Computed values

Formula & Space group & System & Functional & Remark & Result \\
\hline
orthorhombic Na3PAs2Cl2 & Fmm2 & - & PET-OMAD-S (machine-learned potential) & - & enthalpy of formation -0.66 eV atom⁻¹ \\
trigonal Sc2Ge2S5 & P-3m1 & - & GW (G₀W₀@PBE) & - & calculated Eg^dir 1.256 eV \\
Hf2ZrNbS8 & P-3m1 & - & DFT (r2SCAN) & doubtful: it includes the strain energy of another functional's geometry & enthalpy of formation -1.62 eV atom⁻¹ \\
monoclinic GdNb3O9 & C2/m & - & PBE+U & - & V/N 12.2 Å³/atom \\
Sn6O & P-31m & - & SevenNet-0 (machine-learned potential) & - & enthalpy of formation -0.20 eV atom⁻¹ \\
MoSi2-type Au2Al & - & under an applied pressure of 4 GPa & DFT-PBEsol & - & volume strain εV -2.402 % \\
monoclinic SnSi5 & P2_1/m & biaxial ε∥ = +2%, (001) plane & DFT (LDA) & - & total energy per atom referenced to zero strain 9.384 meV per atom; direction-averaged in-plane stress σip (positive for tension) 3.420 GPa \\
tetragonal BeCdSi2P4 & I-4 & under an applied pressure of 4 GPa & DFT-PBE & - & unit-cell parameter a 5.316 angstrom; unit-cell edge length c 10.38 angstrom; density 3.413 g cm⁻³; mean nearest-neighbor separation 2.237 angstrom \\